Computed values

r²SCAN+rVV10 predicts that ScZr in P-6m2 has an elongation of the equilibrium crystal habit of 1.05, a flatness of the equilibrium crystal shape of 1, a Wulff area ratio A_{hkl}/A_total for the dominant form of 43 %, a mean specific surface energy of the Wulff polyhedron of 1.65 J/m^2, a formation energy at a particle size of 5 nm of 0.331 eV atom⁻¹ and an equilibrium crystal shape (ECS) sphericity Ψ of 0.97.
DFT (r2SCAN) predicts that Dy2Sc3S6 in C2/m has an elongation of the equilibrium crystal habit of 1.02, a flatness of the equilibrium crystal shape of 1.002, a Wulff area ratio A_{hkl}/A_total for the dominant form of 66 %, a mean specific surface energy of the Wulff polyhedron of 0.64 J/m^2, a formation energy at a particle size of 5 nm of -2.156 eV atom⁻¹ and an equilibrium crystal shape (ECS) sphericity Ψ of 0.81.